Computed values

near-interface Si vacancy, SiO2 on relaxed (001) Si0.25Ge0.75, 8.0 Å into Si0.25Ge0.75 from interface no. 1, site having 3 Ge and 1 Si atoms as bonding partners by hybrid DFT (HSE06) (remark: one site in one model; one charge is only metastable; includes a wider rearrangement of the stack; not converged with the cell's size; this method missed its lab check) → -3/-4 trap level above the valence band edge of amorphous SiO2 5.51 eV, conduction band minimum of amorphous SiO2 minus the (-3/-4) charge transition level 1.96 eV
vacant O site near the interface of SiO2 on both polar faces of Al0.25Ga0.75N, d = 4.4 Å into a-SiO2 from the metal-polar (0001) Al0.25Ga0.75N interface (#1), 2 Si nearest neighbours by hybrid DFT (HSE06) (remark: one site in one model; includes a wider rearrangement of the stack; not converged with the cell's size; this method missed its lab check) → +1/0 trap level above the valence band edge of amorphous SiO2 4.16 eV, conduction band minimum of amorphous SiO2 minus the (+1/0) charge transition level 3.31 eV
substitutional lanthanum on the silicon site in the vicinity of the polar-face 4H-SiC/SiO2 interface, 0.9 Å from the SiO2/4H-SiC(000-1) interface (C face, interface 2), on the SiC side, site bonded to 4 C by hybrid DFT (HSE06) (remark: one site in one model; includes a wider rearrangement of the stack) → 0/-1 trap level above the valence band edge of amorphous SiO2 4.20 eV, conduction band minimum of amorphous SiO2 minus the (0/-1) charge transition level 3.27 eV
substitutional Zn on an Si site near the amorphous SiO2/amorphous InGaZnO4 interface, distance to interface 1 = 1.1 Å, in a-SiO2, O coordination number 4 by hybrid DFT (HSE06) (remark: one site in one model; includes a wider rearrangement of the stack; involves a charge at which the stack's own anions bond to each other; not converged with the cell's size; this method missed its lab check) → 0/-2 trap level above the valence band edge of amorphous SiO2 1.75 eV, conduction band minimum of amorphous SiO2 minus the (0/-2) charge transition level 5.73 eV